r2SCAN + T-matrix and Boltzmann transport run on zincite (zinc oxide), substitutional Ru on the Zn site (Ru_{Zn}), q = +2, defect density 1×10²⁰ cm⁻³, without phonon-carrier scattering, orientational average (remark: this method missed its lab check on dopants that give free carriers) finished: LTC at 300 K with the defect modelled solely by its mass difference ΔM = 43.9 W/mK